Computed values

Sc$_{2}$HfS$_{4}$ (space group Cmmm, #65)
functional: GGA-PBEsol
formation energy from the elements: -1.91 eV/atom

La2MoO6 (space group I41/acd)
functional: r²SCAN
self-trapped electron level depth: 1.71 eV
self-trapping energy E$_{ST}$ for electrons: 0.80 eV

MnFeSnSb$_{2}$(PO$_{4}$)$_{6}$ (space group R3, #146)
functional: r²SCAN+U
bulk modulus K: 67 GPa

Cs$_{10}$AgBiCu$_{4}$Nb$_{4}$Te$_{20}$ (space group C2, #5)
functional: r²SCAN
net magnetization: 0.00 μB/atom